MgTa₃H₅ [Cm] (compare: mixture) was studied in PBE against the same mixture, where its PBE energy relative to the mixture of competing phases equals 2 meV atom⁻¹. Ru₂As [Pnma] (compare: mixture) was studied in PBE against the same mixture, where its PBE energy relative to the mixture of competing phases equals 135 meV atom⁻¹. Ti₃Pt₃ZnSb₂ [P3m1] (compare: mixture) was studied in PBE against the same mixture, where its PBE energy relative to the mixture of competing phases equals 37 meV atom⁻¹. CaPt(CN)₂ [Amm2] (compare: mixture) was studied in PBE against the same mixture, where its PBE energy relative to the mixture of competing phases equals 224 meV atom⁻¹. Within PBE against the same mixture, CsCo₂As₂ [I4/mmm] (compare: mixture) is found to have a PBE energy relative to the mixture of competing phases of -109 meV atom⁻¹. Within PBE against the same mixture, SrCd₂Si₂ [I4/mmm] (compare: mixture) is found to have a PBE energy relative to the mixture of competing phases of 33 meV atom⁻¹. TaRhP [Pnma] (compare: mixture) was studied in PBE against the same mixture, where its PBE energy relative to the mixture of competing phases equals 22 meV atom⁻¹. TiMoB4 [P6/mmm] (compare: mixture) was studied in PBE against the same mixture, where its PBE energy relative to the mixture of competing phases equals 62 meV atom⁻¹.